DFT results

crystal, space group, functional, remark, E_form [eV per atom]
Cs2IrClBr5, #107, AM05, doubtful: it includes the strain energy of another functional's geometry, -1.0